formula, space group, theory, result
ordered YAlGe0.5Si0.5, Amm2, r2SCAN, shortest Al–Si bond length 2.66 Å; shortest Al–Ge bond length 2.71 Å; shortest Y–Si bond length 2.93 Å; shortest Y–Ge bond length 2.94 Å
Ac5Bi2O10Cl, C2/m, r2SCAN, shortest Bi–O bond length 2.08 Å; shortest Ac–O bond length 2.45 Å; shortest Bi–Cl bond length 3.19 Å
Zr8O3N2, C2/m, r2SCAN, shortest Zr–N bond length 2.21 Å; shortest Zr–O bond length 2.28 Å
Ca5GeIn2, I4/mcm, r2SCAN, shortest In–In bond length 2.81 Å; shortest Ca–In bond length 3.21 Å; shortest Ca–Ge bond length 3.37 Å
Y3RhAu2Zn3, P-62m, r2SCAN, shortest Rh–Zn bond length 2.62 Å; shortest Au–Zn bond length 2.83 Å; shortest Y–Rh bond length 2.86 Å
KTiI3, P1, r2SCAN+U+rVV10, shortest Ti–I bond length 2.92 Å; shortest K–I bond length 3.46 Å
CeClH2, P-3m1, r2SCAN+rVV10, shortest Ce–H bond length 2.28 Å; shortest H–Cl bond length 2.86 Å
Al4Sr3Zn4, I-43m, r2SCAN, shortest Zn–Al bond length 2.50 Å; shortest Sr–Zn bond length 3.27 Å
Pt6SnV, P4/mmm, r2SCAN, shortest Pt–Pt bond length 2.74 Å; shortest V–Pt bond length 2.74 Å; shortest Pt–Sn bond length 2.80 Å
Dy2K3O6Y, C2/m, r2SCAN, shortest Dy–O bond length 2.30 Å; shortest Y–O bond length 2.30 Å; shortest K–O bond length 2.78 Å
Ni6SnTi, P4/mmm, r2SCAN, shortest Ni–Ni bond length 2.51 Å; shortest Ti–Ni bond length 2.51 Å; shortest Ni–Sn bond length 2.57 Å
Al16Ru7Sc6, Fm-3m, r2SCAN, shortest Ru–Al bond length 2.51 Å; shortest Sc–Al bond length 2.93 Å
Ca2Ga, Pnma, r2SCAN, shortest Ca–Ga bond length 3.08 Å
Ba3AuIn2, C2/c, r2SCAN, shortest Au–In bond length 2.88 Å; shortest Ba–Au bond length 3.40 Å
AgPRb2Se4, P-1, r2SCAN+rVV10, shortest P–Se bond length 2.19 Å; shortest Ag–Se bond length 2.57 Å; shortest Rb–Se bond length 3.36 Å
KGdBeF6, P21/m, r2SCAN, shortest Be–F bond length 1.53 Å; shortest Gd–F bond length 2.28 Å; shortest K–F bond length 2.74 Å
BaHg2F6, P-31m, r2SCAN, shortest Hg–F bond length 2.31 Å; shortest Ba–F bond length 2.61 Å
GaHf2Ti, P4/mmm, r2SCAN, shortest Hf–Ga bond length 2.96 Å; shortest Hf–Ti bond length 2.96 Å
RhSc4Zr, P4/mmm, r2SCAN, shortest Sc–Rh bond length 2.79 Å; shortest Sc–Zr bond length 3.19 Å
Ir12Mn3Ni, P4/mmm, r2SCAN, shortest Ir–Ir bond length 2.68 Å; shortest Mn–Ir bond length 2.68 Å; shortest Ni–Ir bond length 2.68 Å
AgCa3Pt8, R3m, r2SCAN, shortest Pt–Pt bond length 2.68 Å; shortest Ca–Pt bond length 3.05 Å; shortest Pt–Ag bond length 3.09 Å
Au2Mg5, Ibam, r2SCAN, shortest Mg–Au bond length 2.74 Å
Ba2F11Ti2, P3221, r2SCAN+U, shortest Ti–F bond length 1.88 Å; shortest Ba–F bond length 2.59 Å
Ba3TiMo2O9, C2, r2SCAN+U, shortest Ti–O bond length 1.92 Å; shortest Mo–O bond length 2.00 Å; shortest Ba–O bond length 2.84 Å
C10H16BrCuN4S2, C2/c, r2SCAN+rVV10, shortest H–C bond length 1.08 Å; shortest N–C bond length 1.35 Å; shortest C–S bond length 1.71 Å; shortest Cu–S bond length 2.19 Å; shortest Cu–Br bond length 2.39 Å
CeHSe, P63/mmc, r2SCAN, shortest Ce–H bond length 2.34 Å; shortest Ce–Se bond length 3.08 Å
Ca2PdAl3, P63/mmc, r2SCAN, shortest Pd–Al bond length 2.73 Å; shortest Ca–Al bond length 3.20 Å
CaGa4Mg3, P4/mmm, r2SCAN, shortest Mg–Ga bond length 2.86 Å; shortest Ca–Ga bond length 3.06 Å
AlCsP2S5Se2, C2, r2SCAN+rVV10, shortest P–S bond length 2.02 Å; shortest P–Se bond length 2.18 Å; shortest Al–S bond length 2.43 Å; shortest Cs–S bond length 3.54 Å
CeCu2LuO2Te2, P4mm, r2SCAN, shortest Lu–O bond length 2.24 Å; shortest Ce–O bond length 2.36 Å; shortest Cu–Te bond length 2.64 Å
Mo3Ti, P21/m, r2SCAN, shortest Mo–Mo bond length 2.67 Å; shortest Ti–Mo bond length 2.71 Å
CoO5Y2, Pnma, r2SCAN+U, shortest Co–O bond length 1.77 Å; shortest Y–O bond length 2.27 Å